DFT results

Crystal, Symmetry, Case, Functional, Remark, Result
α-quartz silica, P3₂21, "O self-interstitial next to Ge at the Si position, charge +2, spin 1, about C1 symmetry, nucleus: O with 2 Si at 1.57 to 1.65 Å, 3.32 Å from the atom with the most spin", r2SCAN on HSE06 geometries, -, ¹⁷O quadrupolar coupling constant C_Q -4.76 MHz; ∫(ρ↑ − ρ↓) dV over the atom's Voronoi cell 0.019 electrons
diamond cubic Si, Fd-3m, "Mg on Si's site, charge 0, spin 1, about C3v symmetry, nucleus: Si with 4 Si at 2.34 to 2.36 Å, 5.78 Å from the atom with the most spin, mean of 3 alike", PBEsol on HSE06 geometries, the isotropic part lacks core polarization, ²⁹Si isotropic hyperfine coupling constant -1.79 MHz; axial component b of the ²⁹Si hyperfine tensor (A∥ = a + 2b) -0.56 MHz
Ni3Sn-type MoRh₃, -, "(10-11) top surface, current in that plane and perpendicular to [-12-10], single crystal with fully diffuse surfaces", r2SCAN + a Boltzmann size-effect model, not checked against measurements; its bulk resistivity comes from a calculation that missed its lab check, resistivity of a 5 nm wide square wire at 295 K 41.2 μΩ·cm; resistivity of a 10 nm wide square wire at 295 K 30.3 μΩ·cm; resistivity of a 20 nm wide square wire at 295 K 24.8 μΩ·cm
β-Si3N4, P63/m, "interstitial Ta, charge +2, spin 3/2, about S6 symmetry, nucleus: N with 3 Si at 1.72 to 1.74 Å, 3.28 Å from the atom with the most spin, mean of 6 alike", HSE06, -, a_iso(¹⁴N) 1.56 MHz; dipolar hyperfine coupling T of ¹⁴N (A∥ = A_iso + 2T) 0.46 MHz; C_Q(¹⁴N) -2.29 MHz; nuclear quadrupole coupling asymmetry η 0.12; ∫(ρ↑ − ρ↓) dV over the atom's Voronoi cell 0.035 electrons; s-projected spin magnetization within the atom's PAW sphere 0.002 electrons
an isolated pair of neutral Sn and Hf atoms, -, "lowest electronic state found, the interaction energy over the bare nuclei's repulsion", scalar-relativistic r2SCAN, not checked against measurements, screening function at an interatomic distance of 0.9 Å 0.00746; screening function at an interatomic distance of 1 Å 0.00524
bare bixbyite In2O3(111), -, "reaction InCl3* + pyridine(g) → InCl3(py)* (py = pyridine) at a top In atom (originally bonded to 5 O), 1.78 nm² cell", HSE06-D3(BJ)//r2SCAN+rVV10, not checked against measurements; a state may be metastable; the last uptake includes an O atom's return to its site, reaction energy of the ligand's uptake -1.07 eV
ScH₂(OH) → ScH₂ + OH (gas phase), -, -, B2GP-PLYP-D3(BJ)//ωB97X-D3(BJ), not checked against measurements, bond dissociation energy at 0 K 5.68 eV
polar orthorhombic Hf₀.₅Zr₀.₅O₂ (space group 29) with cation-site Ga at 12.5% and compensating O vacancies on 3.12% of the O sublattice, -, "(001) film at -2% biaxial strain, one quasi-random Hf14Zr14Ga4O62 cell", r2SCAN+rVV10, -, average QTAIM atomic charge of Ga 2.01 e; average QTAIM atomic charge of Hf 2.72 e; average QTAIM atomic charge of Zr 2.68 e; average QTAIM atomic charge of O -1.35 e